Calculated properties

[DFT-r2SCAN] MgYZn2 (Fm-3m, No. 225): shear modulus = 42.3 GPa, Young's modulus = 105 GPa, Poisson ratio = 0.24, density = 5.18 g/cm³, hydrostatic bulk modulus = 65.8 GPa, universal anisotropy index = 0.47
[DFT-r2SCAN] Y5Ni2Sb (I4/mcm): shear modulus = 24.6 GPa, Young's modulus = 65.7 GPa, Poisson ratio = 0.34, density = 5.81 g/cm³, hydrostatic bulk modulus = 67.0 GPa, universal anisotropy index = 0.63